Computed values

r2SCAN+SOC gives the (100) surface of UBC in Cmcm (9.0 Å film) an electronic density of states near the Fermi level (within about 0.2 eV) of 1.335 states/eV per atom. r2SCAN+SOC gives the Nb₅Ta₄Ti (110) surface in P4/mmm (9.3 Å film) an electronic density of states near the Fermi level (within about 0.2 eV) of 1.397 states/eV per atom. AM05 predicts that the Hf₂CN (110) surface in P4/nmm (9.1 Å film) has an electronic density of states near the Fermi level (within about 0.2 eV) of 0.141 states/eV per atom. GGA-PBEsol gives the PdPtCo₂ (100) surface in P4/nmm (6.6 Å film) an electronic density of states near the Fermi level (within about 0.2 eV) of 1.268 states/eV per atom, a spin polarization near EF of -66.98 % and a highest spin moment of any atom of 2.059 Bohr magnetons. GGA-PBEsol predicts that the Sn₂Ni₂ScLa (10-10) surface in P-3m1 (7.6 Å film) has an electronic density of states near the Fermi level (within about 0.2 eV) of 0.977 states/eV per atom. HSE gives the GaInAsSb (110) surface in P4mm (16.1 Å film) an electronic density of states near the Fermi level (within about 0.2 eV) of 0.223 states/eV per atom. HSE gives the MgZn2-type Re₂Lu (10-10) surface (13.8 Å film) an electronic density of states near the Fermi level (within about 0.2 eV) of 0.506 states/eV per atom. GGA-PBEsol gives the Cu₃VO₆ (110) surface in Cmc2₁ (13.2 Å film) an electronic density of states near the Fermi level (within about 0.2 eV) of 0.271 states/eV per atom and a highest spin moment of any atom of 0.528 Bohr magnetons.